DFT results

amorphous InGaZnO4 of low density (5.53 g/cm³), In atom (with a share of the trapped electrons; neighbours O at 2.07, 2.10, 2.13 and 2.15 Å; nearest metal In at 3.05 Å; 4.56 Å from the defect) at interstitial H (charge -1; as a hydroxyl; nearest metals Ga at 2.4 Å, Ga at 2.5 Å, Zn at 2.5 Å, Zn at 2.7 Å and In at 2.9 Å)
functional: HSE06 ΔSCF on r²SCAN geometries
remark: not checked against measurements; a learned potential made the glass; metals trap two of the electrons, and in HSE06 such forms are almost never as stable as charge +1; includes a lasting rearrangement of the glass; without the cell's charged background, about 0.2 eV higher per unit of positive charge
In 3d chemical shift in binding energy, referenced to the average of all In sites in the defect-free film: -0.12 eV

Mo1 Zn7 (Fm-3m), r2SCAN structure
functional: r2SCAN meta-GGA
areal ballistic conductance for transport normal to the (001) plane: 0.473 ×10¹⁵ S/m²
areal ballistic conductance for transport normal to the (110) plane: 0.450 ×10¹⁵ S/m²
areal ballistic conductance for transport normal to the (111) plane: 0.442 ×10¹⁵ S/m²

gas-phase ion-pair formation e⁻ + ZnCl(OEt) → Zn(OEt)⁺ + Cl⁻ + e⁻
functional: PBE0-D3(BJ)//ωB97X-D3(BJ)
remark: not checked against measurements
thermochemical threshold at 0 K: 9.06 eV

Si(100)-(2×1), with one NH2 and one H on each dimer, and every NH2 on the same side of the row, band of the bend of SiH bonded to three Si (2 modes per cell) at the reacting site after the step N-H* + SiMe3(NMe2) → N-SiMe3* + HNMe2, 1.2 nm² cell
functional: rev-vdW-DF2
remark: not checked against measurements; the product may have lower forms
IR band intensity per simulation cell (electric field along the surface normal): 0.2 km/mol

the gas-phase dissociative ionization e⁻ + SbI → Sb⁺ + I + 2 e⁻
functional: PBE0-D3(BJ)//ωB97X-D3(BJ)
remark: not checked against measurements; an atom's spin-orbit lowering may be too small
thermochemical threshold at 0 K: 10.92 eV

C on Sn's site in free-standing monolayer 1T-SnS2
functional: r²SCAN+rVV10
remark: one charge is never the lowest in HSE06 (negative U); such values missed their lab check
(+2/+1) CTL above the VBM: 0.60 eV
(+2/+1) CTL below the CBM: 1.35 eV
defect level ε(+2/+1) with respect to the vacuum level: -6.51 eV
(+1/0) CTL above the VBM: 0.14 eV
(+1/0) CTL below the CBM: 1.82 eV
defect level ε(+1/0) with respect to the vacuum level: -6.98 eV

anatase cell of 16 TiO2 units with 1 Al and 1 Ta occupying Ti positions, lowest arrangement found, stress-free, space group Pmm2
functional: HSE06 on r²SCAN+rVV10 geometries
remark: not checked against measurements
theoretical band gap: 3.7 eV

NH2/NH-terminated amorphous Si3N4 (4.3 NH2/nm², 4.3 NH/nm²), reaction C2H5S2* + H* → ethanedithiol at a full inhibitor layer of 1,2-ethanedithiol (bound by ethanedithiol + NH2* → C2H5S2* + NH3; 3.4 per nm²), 1.16 nm² cell
functional: ωB97M-V//r²SCAN+rVV10
remark: r2SCAN+rVV10 missed its lab check on layers' densities and losses; a lower path may exist; its edge-sharing tetrahedra may be unusually reactive; one patch of a glass that a learned potential made; the products lie above the transition state; the reference surface relaxed to a lower form; the slab has a lower form
activation barrier: 2.54 eV